First-principles data

When a (110)-oriented LuPb2 surface (#139) (10.9 Å thick layer) is calculated with r2SCAN, the DOS within ~0.2 eV of EF is 0.829 states/eV per atom.